DFT results

Crystal	Symmetry	Functional	Result	experiment
γ-CuI	F-43m, no. 216	HISS	calculated band gap by HISS 3.23 eV; calculated excess of the least direct gap over the band gap by HISS 0.00 eV	band gap = 3.12 eV (γ, zincblende, 0 K, direct)
Y2LuO4Br	Cmcm, no. 63	the Bethe-Salpeter equation (on r2SCAN's bands)	binding energy of the lowest singlet exciton by the Bethe-Salpeter equation 0.502 eV; height of the first bright exciton above the lowest singlet 141 meV; separation of the lowest singlet from the first that isn't dark 0.000 meV	-
MgVCl4	P2/m	r2SCAN linear response, mean field	mean-field Néel temperature by linear response 516 K	-
defect chalcopyrite CdGa2S4	I-4	r2SCAN	net magnetic moment 0.00 μB/atom	-
Fe2KCs2S4	C2/m, no. 12	r2SCAN	net magnetic moment 0.00 μB/atom	-
LuCl2F	P63/mmc	r2SCAN+rVV10	calculated least direct gap 5.13 eV	-
WCrGaO6	Pbcn, no. 60	r2SCAN+U	volume 10.2 Å³/atom	-
InLi2	Cmcm, no. 63	r2SCAN	formation energy -0.36 eV/atom	-
Fe2Y	P6_3/mmc, no. 194	r2SCAN	volume 16.9 Å³/atom	-
Li2PdSb	F-43m	r2SCAN	bulk modulus 73 GPa	-
Co2AsO4Cl	I4_1/amd, no. 141	a study of an altermagnet's splitting in HSE06 (with r2SCAN+U's k-mesh correction)	mean altermagnetic splitting in HSE06 0.062 eV	-
Co2Ba2O5	C2/c, no. 15	PBE+U	largest atomic moment 2.67 μB; magnetisation 0.00 T; lead of parallel spins over the best other order -264 meV per magnetic atom	-